Computed values

W4AgRhAl6 (P-3m1) was studied in DFT-r2SCAN, where its crystal density equals 10.54 g/cm^3, its mean nearest-neighbor separation equals 2.547 Å, its lattice parameter a equals 5.099 Å, its cell parameter along the c axis equals 7.757 Å and its ⟨d⟩ from the Ag site to its 6 NNs equals 2.518 Å.
Within DFT-r2SCAN, BaNiBiO6 (P312, No. 149) is found to have a crystal density of 6.012 g/cm^3, a mean nearest-neighbor separation of 1.981 Å, a lattice parameter a of 5.251 Å, a cell parameter along the c axis of 5.795 Å and a ⟨d⟩ from the Ni site to its 6 NNs of 1.863 Å.
Within DFT-PBEsol, ScAsS4 (I-4) is found to have a crystal density of 2.938 g/cm^3, a mean nearest-neighbor separation of 2.238 Å, a lattice parameter a of 6.023 Å, a cell parameter along the c axis of 7.733 Å and a ⟨d⟩ from the Sc site to its 4 NNs of 2.496 Å.
Within DFT-r2SCAN, palladium monosilicide (PdSi) (C2/m, No. 12) is found to have a crystal density of 7.346 g/cm^3, a mean nearest-neighbor separation of 2.439 Å, a lattice parameter a of 12.43 Å, a cell parameter along the b axis of 3.575 Å, a cell parameter along the c axis of 5.855 Å and a ∠(a, c) of the conventional cell of 110.7 deg. As measured, PdSi (MnP type, Pnma) has a density of 7.76 g/cm³.
KZnN3O6 (R3, No. 146) was studied in DFT-PBEsol, where its crystal density equals 3.036 g/cm^3, its mean nearest-neighbor separation equals 1.485 Å, its lattice parameter a equals 7.331 Å, its cell parameter along the c axis equals 8.549 Å and its ⟨d⟩ from the Zn site to its 9 NNs equals 2.397 Å.
Fe8GaC4 (I4/m, No. 87) was studied in DFT-PBEsol, where its crystal density equals 7.646 g/cm^3, its mean nearest-neighbor separation equals 1.934 Å, its lattice parameter a equals 9.377 Å, its cell parameter along the c axis equals 2.789 Å and its ⟨d⟩ from the C site to its 6 NNs equals 1.897 Å.
LaBiO3 (C2/m) was studied in DFT-HSE06, where its crystal density equals 7.183 g/cm^3, its mean nearest-neighbor separation equals 2.229 Å, its lattice parameter a equals 12.89 Å, its cell parameter along the b axis equals 4.112 Å, its cell parameter along the c axis equals 7.004 Å and its ∠(a, c) of the conventional cell equals 99.50 deg.
AuCu5Sn2 (Pmm2, No. 25) was studied in DFT-r2SCAN, where its crystal density equals 10.41 g/cm^3, its mean nearest-neighbor separation equals 2.637 Å, its lattice parameter a equals 4.296 Å, its cell parameter along the b axis equals 5.710 Å, its cell parameter along the c axis equals 4.888 Å and its ⟨d⟩ from the Au site to its 12 NNs equals 2.839 Å.
Within DFT-r2SCAN, Ti5Rh4Al (P4/mmm, No. 123) is found to have a crystal density of 7.495 g/cm^3, a mean nearest-neighbor separation of 2.679 Å, a lattice parameter a of 3.198 Å, a cell parameter along the c axis of 14.68 Å and a ⟨d⟩ from the Rh site to its 14 NNs of 2.868 Å.
Within DFT-r2SCAN, Zr3Au3Zn3Al2Ga (P-1) is found to have a crystal density of 9.487 g/cm^3, a mean nearest-neighbor separation of 2.844 Å, a lattice parameter a of 5.859 Å, a cell parameter along the b axis of 9.045 Å, a cell parameter along the c axis of 9.230 Å and a ⟨d⟩ from the Zr site to its 12 NNs of 2.903 Å.
MgMoN2 (P3m1, No. 156) (P3m1 order with 25% unlike pairs) was studied in DFT-r2SCAN, where its crystal density equals 6.216 g/cm^3, its mean nearest-neighbor separation equals 2.115 Å, its lattice parameter a equals 2.898 Å and its cell parameter along the c axis equals 21.78 Å.
Within DFT-PBEsol, Li6Sr4TaNbN8 (C2, No. 5) is found to have a crystal density of 4.619 g/cm^3, a mean nearest-neighbor separation of 2.099 Å, a lattice parameter a of 10.77 Å, a cell parameter along the b axis of 5.553 Å, a cell parameter along the c axis of 10.74 Å and a ∠(a, c) of the conventional cell of 119.4 deg.